DFT results

Formula  Symmetry  Theory  Formation energy per atom [eV atom⁻¹]
perovskite SnCdO3  -  PBEsol  -1.51
VTaSi4  Amm2  PBEsol  -0.36